Simulation summary

| crystal | symmetry | method | remark | result |
|---|---|---|---|---|
| trigonal LaLuCu2O4 | P-3m1, No. 164 | DFT (PBEsol) | - | shear modulus (Hill average) 27.77 GPa; Young's modulus (Hill average) 77.28 GPa; elastic constant C11 166.5 GPa; elastic constant C12 72.51 GPa; elastic constant C13 92.49 GPa |
| tetragonal Yb2PdAuSb2 | P-4m2, No. 115 | DFT (PBEsol) | doubtful | mean distance to the nearest neighbour 2.831 Å |
| Nb4AlN3 | P63/mmc | PBEsol+DMFT | - | largest lasting moment of a d shell in the paramagnet 0.070 μB; largest instantaneous moment of a d shell 1.694 μB; mass enhancement of the quasiparticles 1.105 |
| Pt5Ag | P-62m | optB88-vdW | - | lowest optical phonon at the zone centre (negative if imaginary) 30.39 cm⁻¹ |